hydrogenated amorphous silicon carbide (SiC:H) with 42% H (modelled as Si40C44H60), reaction Si-Si + H2 → Si-H + H-Si of one molecule with one Si-Si bond, at the bond with the lowest transition state found | r2SCAN+rVV10 (remark: barely checked against measurements; the glass is a bond-switching model; probably about 0.2 eV too low, to judge by coupled cluster on molecules) | activation energy E_a from the lowest-energy pre-reaction state at the bond: 1.43 eV
AlMe3 adsorbed on β-Si3N4(0001) with 6.0 OH and 6.0 NH per nm², coverage 0.67 per nm², intact | r2SCAN+rVV10 (remark: not checked against measurements; counts from the monomer, though the vapour can be largely dimers; the surface is metastable, as it has a lower form) | binding energy to the surface (negative if bound): -1.18 eV
glassy InGaZnO4, reaction In-O + H2O → In-OH + H-O of one molecule with one In-O bond, at one 2.13 Å bond picked for a low transition state, with the attacked In bonded to 5 O, and the leaving O to 1 Ga and 2 In at angles of 94° and 120° to the bond | rev-vdW-DF2 on r2SCAN+rVV10 geometries (remark: not checked against measurements; a learned potential made the glass; other bonds change too; the search is unsure in glasses with a metal) | pre-reactive complex energy relative to the separated reactants (free molecule and empty glass): -0.62 eV
α-cristobalite SiO2(101) with 4.9 F per nm², 1.63 nm² cell | HSE06-D3(BJ)//r2SCAN+rVV10 | VBM position of the slab on the absolute vacuum scale: -10.29 eV | LUMO level of the slab relative to vacuum: -2.06 eV
(Lu, Nb)-codoped t-HfO2 (P42/nmc) with dopants on 6.25% and 6.25% of cation sites, respectively, stress-free, one quasi-random Hf28Lu2Nb2O64 cell | r2SCAN+rVV10 (remark: this method missed its lab check) | relative energy with respect to the ferroelectric Pca2_1 phase: 59.5 meV per formula unit
am-WN, without spin, neighbours within 0.45 Å of the summed covalent radii | r²SCAN (remark: a learned potential made the glass) | average first-shell N-W distance: 2.11 Å | average W–W bond length: 3.06 Å
w-AlN:Y with Y at 16.7% of cation sites, (0001) film at +3% biaxial strain, one quasi-random Al40Y8N48 cell | HSE06 on r2SCAN+rVV10 geometries (remark: this method missed its lab check) | computed electronic band gap (counting any defect levels): 4.27 eV
native cobalt oxide, modelled as wurtzite CoO(0001) with 5.7 bridging OH/nm², reaction [C2H3O2]* + Ru(tmm)(CO)3 → [C2H3O2]Ru(tmm)(CO)2* + CO (Ru(tmm)(CO)3 = tricarbonyl(trimethylenemethane)ruthenium) at a full inhibitor layer of acetic acid (bound by AcOH + OH* → C2H3O2* + H2O; 5.7 per nm²), less one molecule per cell,, 1.40 nm² cell | HSE06-D3(BJ)//r2SCAN+rVV10 (remark: not checked against measurements; an unconfirmed saddle) | transition-state energy relative to the separated reactants: 2.20 eV | E_TS − E_IS, with the adsorbed state as initial state (IS): 2.88 eV
silicon (Si), complex of the chromium interstitial and a substitutional aluminum dopant, charge 0, spin 5/2, about C3v symmetry, nucleus: Si with 4 Si at 2.36 Å, 4.53 Å from the atom with the most spin, mean of 3 alike | r2SCAN on HSE06 geometries (remark: the isotropic part lacks core polarization) | ²⁹Si a_iso: -3.42 MHz | anisotropic HF interaction constant b for ²⁹Si (defined by A∥ = a + 2b): -0.16 MHz
C-type yttrium oxide, silver interstitial | r²SCAN (remark: the spin is unsure; a lower state may be missing; the guest may have taken a host atom's site) | unpaired-electron count n_unp at a net charge of -1: 0.0
a-Al2O3 (7.2 OH/nm²), reaction O-H* + Mo(PhEt)2 → O-Mo(PhEt)(PhEt·H)* (Mo(PhEt)2 = bis(ethylbenzene)molybdenum) at a full inhibitor layer of aniline (bound by aniline + OH* → C6H6N* + H2O; 4.5 per nm²), less one molecule per cell,, 1.11 nm² cell, gas at 10 Pa | transition-state theory on HSE06-D3(BJ)//r2SCAN+rVV10 (remark: not checked against measurements; from a constrained structure, not a true saddle; one patch of a glass that a learned potential made; the final products' energy is unknown; the slab has a lower form; with estimated vibrations) | log10(r_net / s⁻¹) per site at 150 °C, competing reactions neglected: -76.0 | log10(r_net / s⁻¹) per site at 250 °C, competing reactions neglected: -61.9 | log10(r_net / s⁻¹) per site at 350 °C, competing reactions neglected: -52.3
zinc oxide (ZnO) in P63mc, hexagonal, P_O at the (11-20) prismatic stacking fault, with a shift of 1/2[1-101], charge -1 | HSE06 on r2SCAN geometries (remark: not checked against measurements) | segregation energy at the site closest to the fault plane (negative = bound): -0.284 eV
ferroelectric orthorhombic (Pca2_1) Hf0.25Zr0.75O2 with 3.12% uncompensated oxygen vacancies (per O site), stress-free, one quasi-random Zr24Hf8O62 cell | HSE06 (remark: not checked against measurements) | mean static k value at fixed strain: 23.6 | mean high-frequency relative permittivity: 4.98 | clamped static relative permittivity along a (long axis): 20.5 | static dielectric tensor component ε_22 at constant strain: 25.4 | clamped static relative permittivity along the polar axis c: 25.0
substitutional fluorine impurity (F_O) in amorphous In-Ga-Zn-O of composition In:Ga:Zn = 1:2:1, at an O site originally bonded to Zn at 1.87 Å, Zn at 1.91 Å, In at 1.99 Å, Fermi level at the conduction band minimum, against ½F2 and ½O2 | HISS (remark: a learned potential made the glass; not checked against measurements; one site in one model) | E_f (q = +1): -0.11 eV
I41/amd TiO2 (anatase) as a freestanding (100) slab 3 cation layers thick, bare | r2SCAN+rVV10 (remark: not checked against measurements; it may have no barrier to the lower form; only metastable) | mean Bader charge of the cations in cation layer 1, counted inward from the surface and averaged over the two faces: 2.29 e | mean Bader charge of the cations in cation layer 2, counted inward from the surface and averaged over the two faces: 2.31 e
H interstitial near the amorphous HfO2/amorphous InGa3Zn2O8 interface, 3.4 Å into the amorphous HfO2 from interface 2, bonded to 1 O at charge +1, bonded to 2 Hf at charge -1 | r²SCAN (remark: one site in one model; the same calculation in HSE06 missed its lab check) | effective correlation energy U (negative for negative-U behavior), charge state 0: -3.00 eV
bare TiN(100) versus amorphous SiO2 with 4.1 OH per nm², initial uptake of tricarbonyl(trimethylenemethane)ruthenium after the inhibitor (dimethylamino)trimethylsilane (100 Pa; a layer with a one-molecule gap in each cell wherever it stays), precursor at 10 Pa | transition-state theory on r2SCAN+rVV10 (no better than guessing on published processes) (remark: this method missed its lab check on sticking probabilities; first steps on ideal surfaces, not a film's selectivity; one patch of a glass that a learned potential made; the reference surface relaxed to a lower form; the slab has a lower form; this approach missed its lab check on selectivity; uptake on SiO2 is rough) | log₁₀ of the uptake selectivity ratio, TiN(100) over SiO2, at 150 °C: 17.6
splitting of surface-bound AlI into adsorbed aluminum and iodine atoms on Mo(321) | optB88-vdW//rev-vdW-DF2 (remark: this method puts whole depositions too far uphill) | reaction energy with each species adsorbed separately: -0.35 eV
Al:HfO2 (polar Pca2_1, 12.5% cation substitution, adjacent cation planes ⊥ a filled in sequence, compensating vacancies on 3.12% of O sites), stress-free, Hf28Al4O62 cell | r2SCAN+rVV10 (remark: not checked against measurements) | mean high-frequency relative permittivity: 4.48
the gas-phase dissociative ionization e⁻ + CClBr2I → CClBrI⁺ + Br + 2 e⁻ | CCSD(T)//ωB97X-D3(BJ) | E_th (thermochemical, 0 K): 9.97 eV
SiHFI + F channel of gas-phase SiHF2I dissociation | ωB97M-V//ωB97X-D3(BJ) (remark: not checked against measurements) | bond dissociation energy (BDE) at 0 K: 6.68 eV
F interstitial in amorphous In-Ga-Zn-O (In:Ga:Zn = 2:3:1), at a site where it rests at charge -1 as a fluoride ion, with F bonded to Ga at 1.88 Å, Zn at 1.97 Å, Fermi level at the conduction band minimum, against ½F2 | DD-PBE0 (remark: a learned potential made the glass; not checked against measurements; one site in one model; includes a lasting rearrangement of the glass) | E_f (q = -1): -2.97 eV
8-formula-unit SrTiO3 perovskite supercell with 1 Ga substituted for Ti and 1 F for O, lowest arrangement found, stress-free, space group Pm, pseudocubic axes a ≤ b ≤ c | LDA (remark: the same calculation in PBEsol on the r2SCAN+rVV10 structure missed its lab check) | clamped-ion permittivity ε_∞,a: 5.86 | optical dielectric constant along the b axis: 5.68 | optical dielectric constant along the c axis: 5.90
gas-phase reaction MoO2Cl2(SMe2) → MoO2Cl2 + Me2S | r2SCAN-D4//PBE0-D3(BJ) (remark: this method missed its lab check) | bond dissociation enthalpy at 298 K: 58.0 kJ/mol
clean Cu(111), C atom (in C4H13AlN; bonded to 3 H and N; one of 2 alike) of reacted AlH3(NEtMe2) (split into C4H13AlN (on Cu) and H (on Cu)), coverage 1.14 per nm² | r2SCAN+rVV10 (remark: other products may be lower) | C-H bond distance: 1.09 Å | C-N bond distance: 1.49 Å | z − z(top heavy atom of the adsorbate-free surface): 3.6 Å
polar orthorhombic (Pca21) ZrO2 with Er on 6.25% of the cation sites and compensating vacancies on 1.56% of the O sites, (001) film at 0% biaxial strain, one quasi-random Zr30Er2O63 cell | LDA (remark: not checked against measurements) | a-axis length: 5.219 Å | unit-cell parameter b: 5.030 Å | c lattice parameter: 5.058 Å
a shorted capacitor of wurtzite AlN (0001) between Ti-ended TiN(111) electrodes, 16 cation planes thick, rock-salt TiN strained to fit the film, abrupt single-domain model, at the interface that the polarization points away from | r2SCAN+rVV10 (remark: not checked against measurements) | number of contacts per unit area between film N and electrode Ti atoms: 12.0 per nm² | shortest contact distance between film N and electrode Ti atoms: 2.04 Å | average length of interfacial contacts between N atoms of the film and Ti atoms of the electrode: 2.04 Å | number of contacts per unit area between film Al and electrode Ti atoms: 36.0 per nm² | shortest contact distance between film Al and electrode Ti atoms: 3.17 Å | average length of interfacial contacts between Al atoms of the film and Ti atoms of the electrode: 3.17 Å
NH2/NH3-terminated AlN(0001), with NH2 on 3/4 and NH3 on 1/4 of the topmost Al atoms, trichloro(cyclopentadienyl)hafnium adsorbed, 1.00 nm² cell | transition-state theory on optB88-vdW//r2SCAN+rVV10 (remark: not checked against measurements; the polar slab has an unscreened field) | E_a(molecular desorption, 250 °C) in the Arrhenius rate law: 0.65 eV | log10 k_des (k_des in s⁻¹) for desorption of the intact molecule at 150 °C: 9.7 | log10 k_des (k_des in s⁻¹) for desorption of the intact molecule at 250 °C: 11.2 | log10 k_des (k_des in s⁻¹) for desorption of the intact molecule at 350 °C: 12.2 | log10 k_des (k_des in s⁻¹) for desorption of the intact molecule at 450 °C: 12.9
gas-phase dissociative electron attachment e⁻ + Al(vinyl)Cl → Al(vinyl) + Cl⁻ | B2GP-PLYP-D3(BJ)//ωB97X-D3(BJ) (remark: not checked against measurements) | E_th (thermochemical, 0 K): 0.07 eV
a-HfO2 (6.7 OH/nm²), tricarbonyl(trimethylenemethane)ruthenium adsorbed on a full inhibitor layer of trimethoxy(propyl)silane (bound by Si(nPr)(OMe)3 + H* → SiC5H13O2* + CH4O; 2.5 per nm²), 1.19 nm² cell | transition-state theory on r2SCAN+rVV10 (remark: not checked against measurements; one patch of a glass that a learned potential made; with estimated vibrations) | log10 k_des (k_des in s⁻¹) for desorption of the intact molecule at 150 °C: 12.4
substitutional As on the Se site in freestanding 2H-MoSe2 monolayer | r2SCAN+rVV10 (remark: a lower bound, as the guest's own compounds aren't counted; not checked against measurements) | E_form (neutral, Mo-rich, solid As reservoir): 0.74 eV | E_form (neutral, Se-rich, solid As reservoir): 1.76 eV
one O2 molecule on free-standing monolayer 1H-WS2 with two S vacancies, one in each face and as close as they can be, in its physisorption well | r2SCAN+rVV10 (remark: the molecule can also react with the sheet) | computed Γ-point band gap (79-atom sheet supercell): 1.36 eV